Simulation summary

* Hf$_{2}$Mo$_{2}$CN$_{3}$ (space group P4/mmm, tetragonal): hybrid DFT (HSE06) (remark: doubtful: it includes the strain energy of another functional's geometry) formation energy -0.82 eV per atom
* In$_{3}$BN$_{2}$As$_{2}$ (space group Cm, monoclinic): OFR2 formation energy -0.04 eV per atom
* HfZr$_{3}$Nb$_{2}$N$_{6}$ (space group P$\bar{6}$m2, hexagonal): hybrid DFT (HSE06) formation energy -1.58 eV per atom
* Ca$_{2}$Zn$_{3}$Se$_{5}$ (space group R3m, rhombohedral): DFT (LDA) formation energy -1.01 eV per atom
* CaAgP (space group P6$_{3}$/mmc, hexagonal): DFT-PBEsol formation energy -0.78 eV per atom
* Rh$_{2}$CuGe (space group Fm$\bar{3}$m, cubic): rSCAN (remark: doubtful: it includes the strain energy of another functional's geometry) formation energy -0.39 eV per atom
* Zn$_{4}$SSe$_{2}$Te (space group P4/mmm, tetragonal): DFT-PBEsol formation energy -0.35 eV per atom
* CsInC$_{2}$S$_{6}$ (space group R$\bar{3}$, rhombohedral): WC (remark: doubtful: it includes the strain energy of another functional's geometry) formation energy -0.21 eV per atom
* La$_{4}$SnSe$_{2}$S (space group I4/mmm, tetragonal): rev-vdW-DF2 formation energy -1.77 eV per atom
* ZrVW (space group P4/nmm, tetragonal): hybrid DFT (HSE06) formation energy 0.13 eV per atom
* Mg$_{2}$RuIn (space group P6$_{3}$/mmc, hexagonal): rSCAN (remark: doubtful: it includes the strain energy of another functional's geometry) formation energy -0.09 eV per atom
* TaNbN2 (space group P-6): hybrid DFT (HSE06) (remark: doubtful: it includes the strain energy of another functional's geometry) formation energy -1.30 eV per atom